Simulation summary

Q: What does DFT (r2SCAN) give for Al substituting for Sn (9-fold site) in Ca3Ni2Sn4 (space group C2/m) (1 in 16)?
A: The unit-cell edge length a is 11.18 Å, the b is 4.546 Å, the lattice parameter c is 8.657 Å, the average distance from the dopant atom to the nearest neighboring atom is 2.301 Å and the relative variation of the volume per atom is -0.868 %.

Task: estimate the hybrid DFT (HSE06) result for TiS (space group #187).
Answer: electronic density of states near the Fermi level (within about 0.4 eV) 0.129 states/eV per atom

Q: What does AM05 give for La3CuSiSe7 (space group P63) (remark: doubtful: it includes the strain energy of another functional's geometry)?
A: The E$_{form}$ is -1.44 eV per atom.

Q: What does r2SCAN+D3(BJ) give for mercury replacing zinc (site 1 of 2) in ScZr$_5$Zn$_4$ (space group #123) (site fraction 1/16)?
A: The substitution energy is 0.29 eV.

Q: What does SCAN+rVV10 give for neutral oxygen in an interstitial position in Mg$_2$BrI$_3$ (space group #6) (24 atoms per supercell, pure elements as reference) (remark: doubtful: it includes the strain energy of another functional's geometry)?
A: The ΔE$_f$ is -0.87 eV.

Q: What does DFT-PBEsol give for a (10-11) film of Pt2B (about 10 Å thick)?
A: The electronic density of states near the Fermi level (within about 0.2 eV) is 0.347 states/eV per atom.

Q: What does DFT (r2SCAN) give for a neutral vacancy on the tin sublattice in MgIn$_2$SnO$_6$ (space group #146) (40 atoms per supercell, pure elements as reference)?
A: The ΔE$_f$ is 11.49 eV.

Q: What does DFT-PBEsol give for Ca$_6$AuAg (space group #139)?
A: The c$_{33}$ is 36.80 GPa, the c$_{44}$ is 15.68 GPa, the ν (Hill average) is 0.284, the speed of sound (longitudinal, polycrystalline) is 3.542 km/s, the polycrystalline transverse sound velocity is 1.944 km/s and the elastic Debye temperature θ$_D$ is 204.2 K.

Q: What does r2SCAN+D4 give for a neutral vacancy on the selenium sublattice (site 1 of 5) in In$_7$GaTe$_3$Se$_5$ (space group #156) (48 atoms per supercell, pure elements as reference) (remark: doubtful: it includes the strain energy of another functional's geometry)?
A: The ΔE$_f$ is 2.83 eV.

Task: estimate the BLYP result for niobium replacing tungsten (7-fold site) in MoW$_2$O$_8$ (space group #38) (site fraction 1/6) (remark: doubtful: it includes the strain energy of another functional's geometry).
Answer: substitution energy -2.18 eV

Task: estimate the r2SCAN+rVV10 result for a neutral vacancy on the lanthanum sublattice in La$_2$ZnPtO$_6$ (space group #148) (30 atoms per supercell, pure elements as reference).
Answer: ΔE$_f$ 11.96 eV

Task: estimate the PET-OMat-S+D3(BJ) (machine-learned potential) result for a neutral zinc-on-tin antisite in Cu$_2$ZnSnO$_4$ (space group #12) (32 atoms per supercell, pure elements as reference).
Answer: ΔE$_f$ 1.94 eV

Task: estimate the DFT-PBEsol result for MgZr2Ti (space group P4/mmm).
Answer: E$_{form}$ 0.00 eV per atom

Q: What does HISS give for Zr substituting for Mg in MgSiO3 post-perovskite (space group Cmcm) (1 in 12)?
A: The calculated largest energy gap near the Fermi level is 5.857 eV and the calculated energy separation between the highest filled and lowest empty states is 2.381 eV.
Measurements on undoped MgSiO3 (enstatite, Pbca) find a band gap of 8.8 eV (300 K, normal-incidence specular reflectance).

Q: What does DFT-PBEsol give for Nb$_3$Se$_4$ (space group #176)?
A: The electronic density of states near the Fermi level (within about 0.4 eV) is 0.414 states/eV per atom.

Task: estimate the DFT (r2SCAN) result for lead replacing bismuth (site 3 of 3) in BiTeO$_4$ (space group #1) (site fraction 1/8) (remark: doubtful).
Answer: net spin magnetisation per cell 1 Bohr magnetons

Task: estimate the hybrid DFT (HSE06) result for silicon replacing phosphorus in NaInP (space group #12) (site fraction 1/12) (remark: doubtful).
Answer: substitution energy 1.80 eV

Task: estimate the PET-OMAD-S (machine-learned potential) result for Ga2Al2S2Te3Se (space group P1).
Answer: bulk modulus 25 GPa

Q: What does r2SCAN+rVV10 give for a (101) slab of Sc$_5$Zn$_4$Al (space group #123) (slab thickness = 9.7 Å)?
A: The surface energy γ is 1.82 J/m².

Task: estimate the hybrid DFT (HSE06) result for Sr3Al3Ge2NbO14 (space group P321).
Answer: median ħω of optical transitions 11.77 eV

Task: estimate the rev-vdW-DF2 result for As$_2$SSe$_2$ (space group #166).
Answer: CBM effective mass 0.11 m0

Q: What does vdW-DF3-opt2 give for a sheet of Pt3TaTeSe7 (space group Pm) (1 layer)?
A: The electronic density of states near the Fermi level (within about 0.2 eV) is 0.400 states/eV per atom.

Q: What does HSEsol give for the (010) surface of CoCu7 (space group P21/m) (5.0 Å film)?
A: The calculated energy band gap is 0.00 eV.

Q: What does WC give for Si substituting for Sn in Mg2SnGeN4 (space group Pmn21) (1 in 4)?
A: The calculated largest energy gap near the Fermi level is 1.655 eV and the calculated energy separation between the highest filled and lowest empty states is 1.655 eV.